{"formula": "β-Si3N4(0001) with 6.0 NH2 and 6.0 NH per nm²", "case": "band of the antisymmetric C-H stretch of CH3 bonded to C (2 modes per cell) at the reacting site after the step N-H* + Ru(EtCp)(dmpd) → N-Ru(EtCp)* + Hdmpd (dmpd = 2,4-dimethylpentadienyl), 1.5 nm² cell", "xc": "rev-vdW-DF2", "remark": "the product may have lower forms", "mean bond distance of the stretching bonds [Å]": 1.102}
{"formula": "cubic BAs", "sg": "F-43m", "case": "Cr_B, lowest-energy configuration for each charge state", "xc": "DD-r²SCAN", "remark": "not checked against measurements", "(0/-) CTL above the VBM [eV]": 1.20, "rate of change with pressure of E_T − E_V for the (0/-1) level [meV/GPa]": 6, "linear pressure coefficient of E_CBM − ε(0/-1) [meV/GPa]": -12}
{"formula": "amorphous In-Ga-Zn oxide (In:Ga:Zn = 2:1:3)", "case": "In atom (bonded to 5 O; 3.80 Å from the defect) at an O vacancy holding one H (charge -1; as H on metal; the missing O was bonded to 1 In and 3 Zn; nearest metals In at 1.6 Å, Zn at 2.0 Å, Zn at 2.0 Å, Zn at 2.2 Å and Zn at 3.1 Å)", "xc": "LAK on r²SCAN geometries", "remark": "such values missed their lab check, which had only other elements; a learned potential made the glass; it may ionize in a larger cell; metals trap two of the electrons, and in HSE06 such forms are almost never as stable as charge +1", "QCC C_Q for In-115 [MHz]": -224}
{"formula": "tetragonal SrTiO3", "case": "Mn_Ti, charge 0, spin 3/2, about C1 symmetry, nucleus: Sr with 12 O at 2.67 to 2.88 Å, 3.34 Å from the atom with the most spin, mean of 6 alike", "xc": "DFT-HSE06", "remark": "some of the distortion may be the host's own; its structure isn't quite that of the measured centre", "⁸⁷Sr quadrupolar coupling constant C_Q [MHz]": 2.58, "asymmetry parameter η": 0.84, "atomic spin population (Voronoi partitioning) [electrons]": 0.001, "d-projected spin magnetization within the atom's PAW sphere [electrons]": 0.001}
{"formula": "the reaction CH3C(CH3)N* → CH3CCH3* + N* on Al-terminated Ni2Al3(10-11)", "xc": "rev-vdW-DF2", "length of the breaking C-N bond in the transition state [Å]": 2.47, "imaginary frequency of the transition state (magnitude, rigid slab) [1/cm]": 98, "q_Bader(ads) at the TS [e]": -2.78, "zero-point energy contribution to the forward activation barrier [eV]": -0.09}
{"formula": "monoclinic HfO2", "sg": "P21/c", "case": "Sn_Hf-C_O, oxygen site having 3 hafnium neighbours, mean distance 2.08 Å, excess of spin-up over spin-down worth 1 μB at charge +3 and 0 μB at charge +2", "xc": "HISS", "remark": "it has rearranged away from the named sites; one charge is never the lowest (negative U); such values missed their lab check", "E_rel (q = +3, from the q = +2 geometry) [eV]": 1.29, "electron–phonon coupling strength (Huang–Rhys factor) in charge state +3, from the geometry of charge state +2": 32, "effective phonon energy ħΩ in charge state +3, along the +3/+2 configuration coordinate [meV]": 36, "E_rel (q = +2, from the q = +3 geometry) [eV]": 1.55, "electron–phonon coupling strength (Huang–Rhys factor) in charge state +2, from the geometry of charge state +3": 34, "effective phonon energy ħΩ in charge state +2, along the +3/+2 configuration coordinate [meV]": 42}
{"formula": "the aqueous cleavage of the Si-O bond of SiF3-OAl(OH)2(H2O) (a cluster model of a silicate of Al) by HF2⁻", "case": "3 further explicit waters, etchant at 1 mol/L, associative path", "xc": "PBE0-D3(BJ)/SMD//B3LYP-D4", "remark": "this method missed its lab check; includes the metal's uptake of water; the metal may hold too few waters; forms with a further bridge, which can be much lower, were left out", "Gibbs free energy of the fourth transition state (Si-O bond cleavage) relative to the separated reactants at 25 °C [kJ mol⁻¹]": -6.4, "free energy of the product complex with respect to the isolated reactants at 25 °C [kJ mol⁻¹]": -25.6}
{"formula": "amorphous indium gallium zinc oxide with an atomic ratio of In:Ga:Zn = 1:1:2", "case": "Zn atom (bonded to 4 O; to 5 O without the defect; 2.40 Å from the defect) at an O vacancy holding one H (charge -1; as H on metal; the missing O was bonded to 1 In, 1 Ga and 1 Zn; nearest metals Ga at 1.7 Å, In at 2.2 Å, Zn at 2.4 Å, Zn at 3.1 Å and Zn at 3.2 Å)", "xc": "HSE06 on r²SCAN geometries", "remark": "such values missed their lab check; a learned potential made the glass; it may ionize in a larger cell; metals trap two of the electrons, and in HSE06 such forms are almost never as stable as charge +1", "⁶⁷Zn NQCC (C_Q) [MHz]": 35.3}
{"formula": "rutile GeO2", "case": "N_O-N_O, charge 0, spin 1, about C2h symmetry, nucleus: O with 3 Ge at 1.88 to 1.91 Å, 2.68 Å from the atom with the most spin, mean of 4 alike", "xc": "DFT-HSE06", "¹⁷O A-tensor eigenvalue of smallest magnitude [MHz]": -1.19, "intermediate-magnitude principal value of the ¹⁷O hyperfine tensor [MHz]": -2.59, "oxygen-17 hyperfine interaction tensor eigenvalue farthest from zero [MHz]": -9.02, "A_iso^core(¹⁷O) [MHz]": 2.11}
{"formula": "3C-SiC", "case": "W_Si, overall spin moment 0 μB when the defect charge is +2, 1 μB when it is +1", "xc": "DFT-r2SCAN", "remark": "such barriers missed their lab check, and real ones can be far lower", "ΔE_b for e⁻ capture (Marcus), initial charge state +2 [eV]": 0.31, "ΔE_b for hole capture, q = +1 (classical, from potential energy curves along the configuration coordinate) [eV]": 0.23, "ΔE_b for h⁺ capture (Marcus), initial charge state +1 [eV]": 0.23}
{"formula": "clean RuAl(110) surface", "case": "N atom (in C6H18N3Si; bonded to 2 C and Si, and to Ru of the surface) of reacted SiH(NMe2)3 (split into C6H18N3Si (on Ru) and H (on Ru)), adsorbate coverage of 1.00 per nm²", "xc": "PBEsol ΔSCF on r²SCAN+rVV10 geometries", "remark": "not checked against measurements; other products may be lower", "E_B(N 1s) + Φ(adsorbate-free surface) − E_B(N 1s, N bonded to 2 C and Si in gas-phase SiH(NMe2)3) [eV]": -0.16}
{"formula": "Si3H8 adsorbed on the PF3-precovered Si-terminated NiSi2(111) surface (1.7 PF3/nm²)", "case": "periodic surface cell of 1.15 square nanometres", "xc": "rev-vdW-DF2", "intra-adsorbate Si–H bond length [Å]": 1.50, "d(Si–Si) in the adsorbate [Å]": 2.35}
{"formula": "Si(100)-(2×1), with one H on each dimer atom", "case": "band of the torsion of CH3 bonded to C (mixed with the skeletal bend at N bonded to two C and Hf; 2 modes per cell) at the reacting site after the step Si-H* + Hf(NEt2)4 → Si-Hf(NEt2)3* + HNEt2, 1.2 nm² cell", "xc": "DFT-PBEsol", "remark": "not checked against measurements; the product may have lower forms; less sure, as it couples to atoms that were held; rough, from few k-points", "in-plane IR intensity per cell (x + y) [km/mol]": 5.1}
{"formula": "gas-phase abstraction Ti(CH3)2Cp2 + H → Ti(CH2)(CH3)Cp2 + H2", "xc": "ωB97X-D3(BJ)", "q_Ti (Hirshfeld, product 1) [e]": 0.31, "new H-H bond length (product 2) [Å]": 0.76, "Mayer bond index for the second product's new H-H bond": 1.00}
{"formula": "free-standing slab model of the anatase (I41/amd) TiO2 (110) surface containing 12 cation layers", "case": "H2O adsorbed on both faces, 3 per 25 Å² on each", "xc": "r²SCAN+rVV10", "remark": "this method missed its lab check", "specific surface energy (mean of both faces, relative to the crystal and free H2O at 0 K) [J m-2]": -0.77, "ΔE_ads per H2O vs. the bare slab (exothermic if negative) [eV]": -1.210}
{"formula": "amorphous In-Zn oxide (In:Zn = 1:3)", "case": "O atom (bonded to 3 Zn; to 4 Zn without the defect; 2.60 Å from the defect) at interstitial H (charge +1; as a hydroxyl; nearest metals Zn at 2.3 Å, Zn at 2.4 Å, Zn at 2.5 Å, Zn at 2.8 Å and In at 3.3 Å)", "xc": "DFT-r2SCAN", "remark": "not checked against measurements; a learned potential made the glass; includes a lasting rearrangement of the glass; without the cell's charged background, about 0.2 eV higher per unit of positive charge; with the core hole its sign may differ", "O 1s BE shift (initial state only) vs. mean O BE of the defect-free film [eV]": -0.85, "O 1s binding energy shift in the initial-state approximation, relative to the same atom without the defect [eV]": -0.49}
{"formula": "one He atom on free-standing monolayer 1H-MoS2 with a hole of one ring (three Mo and three S columns)", "case": "at the physisorption minimum", "xc": "r²SCAN+rVV10", "perpendicular distance to the sheet mid-plane [Å]": 3.61, "radial distance from the surface normal through the defect centre [Å]": 0.12, "net atomic charge of He from Bader analysis [e]": 0.00, "minimum He(guest)–S(sheet) distance [Å]": 3.97, "max. atomic displacement (sheet) [Å]": 0.01, "total magnetic moment μ_tot (spin contribution) [μB]": 0.00}
{"formula": "monoclinic Ga2O3", "case": "H_i-Li_Ga, charge 0, spin 1/2, on the Ga site with 4 O at a mean 1.84 Å, about C1 symmetry, nucleus: Ga with 6 O at 1.92 to 2.08 Å, 2.0 Å from the atom with the most spin", "xc": "DFT-HSE06", "remark": "the isotropic part lacks core polarization", "principal value of A(⁶⁹Ga) closest to zero [MHz]": -56.1, "intermediate-magnitude principal value of the ⁶⁹Ga hyperfine tensor [MHz]": -56.8, "⁶⁹Ga principal hyperfine coupling constant (largest in magnitude) [MHz]": -57.6}
{"formula": "GaN", "case": "Mo_Ga, charge +2, spin 1/2, about Cs symmetry, nucleus: Ga with 4 N at 1.92 to 2.03 Å, 3.27 Å from the atom with the most spin", "xc": "r²SCAN on HSE06 geometries", "remark": "the isotropic part lacks core polarization; in a test radical the isotropic part was over 25% off the all-electron value", "⁶⁹Ga isotropic hyperfine coupling [MHz]": 4.70, "axial hyperfine coupling constant b of ⁶⁹Ga (with A∥ = a + 2b) [MHz]": -0.67}
{"formula": "gallium zinc oxide (amorphous, 2 Ga per 1 Zn)", "case": "Zn atom (neighbours O at 1.94, 1.95 and 1.98 Å; nearest metal Ga at 3.01 Å; 1.77 Å from the defect) at an O vacancy (charge +1; the missing O was bonded to 2 Ga and 1 Zn; nearest metals Ga at 1.6 Å, Zn at 1.8 Å, Ga at 3.1 Å, Zn at 3.3 Å and Ga at 3.5 Å)", "xc": "LAK on r²SCAN geometries", "remark": "a learned potential made the glass; this form is never the stable one in HSE06", "s-orbital spin population in the atom's PAW sphere [electrons]": 0.041, "atomic p spin population (PAW sphere) [electrons]": 0.035, "local d spin magnetization in the PAW sphere [electrons]": 0.004}
{"formula": "the reaction Zr(MeCp)* + H* → Zr* + MeCpH* on Al-terminated D023-ZrAl3(110)", "case": "MeCpH: 1-methylcyclopentadiene", "xc": "RPBE//rev-vdW-DF2", "remark": "the path's real top is probably higher; a lower minimum lies just before the saddle; only an estimate, as no saddle converged", "transition-state energy relative to the separately adsorbed reactants [eV]": 2.94}
{"formula": "polar Pca2₁ phase of Hf0.5Zr0.5O2 with 6.25 cat.% Ca and compensating vacancies on 3.12% of O sites", "case": "(111) film, 0% biaxial strain, Hf15Zr15Ca2O62 SQS cell, homogeneous polarization switching with polar and spacer layers interchanged", "xc": "r²SCAN+rVV10", "mean distance moved by the anions relative to the cations [Å]": 0.497, "average effective charge carried by an anion during switching [e]": -1.97}
{"formula": "rearranged form of α-cristobalite SiO2(101) with NH2, after replacing 4.9 NH2 per nm² by F", "case": "reaction NH2(surface) + 1/2 F2(g) → F(surface) + 1/2 N2(g) + H2(g), 1.63 nm² cell", "xc": "r²SCAN+rVV10", "remark": "not checked against measurements; a rebuilt layer, which a real surface needn't reach; the surface is metastable, as it has a lower form", "cumulative average reaction energy up to this coverage, starting from zero [eV]": -2.63}
{"formula": "a free-standing (110) film of 6 cation layers cut from rutile (P42/mnm) SnO2", "case": "2×1 cell, bare, doped with 2 N for O and 1 O vacancy per 43 Å² cell, dopants in the middle layers", "xc": "r²SCAN+rVV10", "remark": "not checked against measurements", "average number of cation neighbors of N": 3, "average N–ligand distance in the first coordination shell [Å]": 1.975, "avg. N partial charge (Bader) [e]": -1.55, "distance between the two closest N atoms [Å]": 3.90, "d_min(N–V_O) [Å]": 2.31, "average change in host bond vectors far from the dopant sites [Å]": 0.02}
{"formula": "indium gallium oxide (amorphous, 1 In per 1 Ga)", "case": "O atom (neighbours Ga at 1.86 Å (which has 5 O), In at 2.07 Å (4 O), In at 2.16 Å (5 O); 2.78 Å from the defect) at an O vacancy (charge 0; the missing O was bonded to 3 In and 1 Ga; nearest metals Ga at 1.6 Å, In at 2.1 Å, In at 2.3 Å, In at 2.6 Å and In at 3.2 Å), convolved with a 1 eV broadening function, energies calibrated on the observed peak of ZnO", "xc": "LAK with a full core hole on r²SCAN geometries", "remark": "not checked against measurements; a learned potential made the glass", "cross section at the 1st of 2 maxima in the O K-edge NEXAFS spectrum [Mb]": 0.87, "O K-edge XAS peak cross-section (peak 2 of 2) [Mb]": 0.83}
{"formula": "amorphous-phase InGaZnO4", "case": "reaction In-O + NH3 → In-NH2 + H-O of one molecule with one In-O bond, for one 2.09 Å bond chosen for a low-energy transition state, attacked In bonded to 5 O, leaving O bonded to 1 Zn and 2 In at 93° and 132° to that bond", "xc": "rev-vdW-DF2 on r²SCAN+rVV10 geometries", "remark": "barely checked against measurements; a learned potential made the glass; other bonds change too; probably about 0.2 eV too low, to judge by coupled cluster on molecules; the search is unsure in glasses with a metal; includes a lasting rearrangement of the glass; a higher saddle may lie on the way", "E_TS (vs. free gas + empty glass) [eV]": 0.99}
{"formula": "amorphous In-Ga-Zn oxide (In:Ga:Zn = 2:3:1)", "case": "O atom (of a hydroxyl; neighbours Ga at 2.02 Å (which has 5 O), Ga at 2.04 Å (6 O), Ga at 2.23 Å (5 O); H at 0.969 Å; 0.97 Å from the defect) at interstitial H (charge -1; as a hydroxyl; nearest metals Ga at 2.4 Å, Ga at 2.5 Å, In at 2.6 Å, Ga at 2.7 Å and In at 2.9 Å)", "xc": "r²SCAN ΔSCF", "remark": "a learned potential made the glass; it may ionize in a larger cell; metals trap two of the electrons, and in HSE06 such forms are almost never as stable as charge +1; without the cell's charged background, about 0.2 eV higher per unit of positive charge", "ΔE_B(O 1s) with respect to the pristine-film O average [eV]": 1.35}
{"formula": "fluorinated monoclinic HfO2(-111), with 18.3 F per nm²", "case": "reaction Hf(SCH3)* + F* + CH3SH(g) → Hf(SCH3)2* + HF(g) at a top Hf atom (originally bonded to 6 F; already out on the surface, 6.3 Å from its lattice site), in a rebuilt form of the surface, 1.31 nm² cell", "xc": "HSE06-D3(BJ)//r²SCAN+rVV10", "remark": "not checked against measurements; includes a rearrangement of the surface; the surface has many rebuilt forms, and lower ones may exist; the surface is metastable, as it has a lower form", "energy change on ligand uptake [eV]": -0.26}
{"formula": "baddeleyite (ZrO2)", "case": "v_O-Nb_Zr, charge -2, spin 1/2, on the O site with 4 Zr at a mean 2.21 Å, about C1 symmetry, nucleus: Zr with 6 O at 2.08 to 2.26 Å, 3.2 Å from the atom with the most spin", "xc": "DD-PBE0 on HSE06 geometries", "remark": "hardly checked against measurements for such a metal; the isotropic part lacks core polarization", "⁹¹Zr dipolar hyperfine term T (A∥ = a_iso + 2T) [MHz]": 1.50}
{"formula": "bare W(110) surface", "case": "one impact of a neutral 35 eV Ar atom, impact along the surface normal, target point offset 0.1 Å from the center of the largest top-layer opening, initial lateral distances 1.57 and 1.73 Å to top W atoms, substrate temperature 0 K, depths referenced to the highest host atom, positive inward", "xc": "r²SCAN molecular dynamics", "remark": "one trajectory, not a mean", "projectile kinetic energy at 1 fs [eV]": 35.02, "projectile kinetic energy at 6 fs [eV]": 34.93, "projectile kinetic energy at 11 fs [eV]": 34.49, "projectile kinetic energy at 16.1 fs [eV]": 33.09, "projectile kinetic energy at 21.3 fs [eV]": 29.24, "projectile kinetic energy at 27.2 fs [eV]": 18.23}
{"formula": "gaseous TaF4(NHMe)", "case": "name: tetrafluoro(methylamido)tantalum", "xc": "binary-encounter-Bethe (BEB) theory on G0W0 levels//ωB97X-D3(BJ)", "remark": "not checked against measurements", "Maxwellian electron-impact ionization rate coefficient at T_e = 2 eV [m³/s]": 1e-16, "Maxwellian electron-impact ionization rate coefficient at T_e = 3 eV [m³/s]": 1.1e-15, "Maxwellian electron-impact ionization rate coefficient at T_e = 5 eV [m³/s]": 1e-14, "Maxwellian electron-impact ionization rate coefficient at T_e = 10 eV [m³/s]": 6.8e-14}
{"formula": "interstitial F at the coincidence interface of Al-terminated θ-CuAl2(001) with Ti(0001)", "case": "one solute atom per 1.08 nm², matched at 3:15 surface cells, rotated by 15°, Ti strained by 0.1% and -3.6%", "xc": "DFT-r2SCAN", "remark": "this method missed its lab check; an idealized interface, with no sites tried inside the Ti; the partner has distorted; may depend strongly on the coverage; the host has moments that may be an artifact; the interface was relaxed in a higher electronic state; the conductor would break within itself first; the fracture surfaces are metastable", "Rice-Wang change in work of separation per solute atom, solute on the CuAl2 fracture surface (negative if embrittling) [eV]": -1.10, "change in ideal work of separation per unit area on solute segregation, solute remaining on the CuAl2 surface [J m-2]": -0.16}